DFT results

formula & symmetry & system & method & density of states within about 0.2 eV of the Fermi level [states/eV per atom] & spin polarisation near the Fermi level [%] & largest spin moment on one atom [μB] \\
\hline
CoNiCu$_{2}$ & P3m1 & (11-20) facet, 5.0 Å film & DFT (PBEsol) & 0.997 & -66.72 & 1.879 \\